First-principles data

| formula | space group | system | theory | result |
|---|---|---|---|---|
| Na3AsSe3 | P213 | P incorporated on the As sublattice (P_As), sublattice concentration 1/4 | GGA-PBEsol | unit-cell parameter a 8.804 Å; mean distance between the dopant and its 3 nearest neighbours 2.296 Å; relative variation of the volume per atom -0.100 % |
| GeSb2Te4 (GST-124) | R-3m | Si incorporated on the Sb sublattice (Si_Sb), sublattice concentration 1/8 | GGA-PBEsol | unit-cell parameter a 4.192 Å; lattice parameter c 39.24 Å; mean distance between the dopant and its 6 nearest neighbours 2.891 Å; relative variation of the volume per atom -1.488 % |
| Ga2CS | P3m1 | Zn incorporated on the Ga sublattice (Zn_Ga) (3-fold site), biaxially strained by +2% in the ordered crystal's own (0001) plane, 1 out of 18 | GGA-PBE | unit-cell parameter a 3.607 Å; lattice parameter c 6.197 Å; mean distance between the dopant and its 3 nearest neighbours 2.140 Å; relative variation of the volume per atom 0.159 % |
| YSeH | P-6m2 | Zr incorporated on the Y sublattice (Zr_Y), biaxially strained by +0.5% in the ordered crystal's own (0001) plane, 1 out of 8 | GGA-PBE | unit-cell parameter a 3.863 Å; lattice parameter c 3.864 Å; mean distance between the dopant and its 3 nearest neighbours 2.066 Å; relative variation of the volume per atom -1.150 % |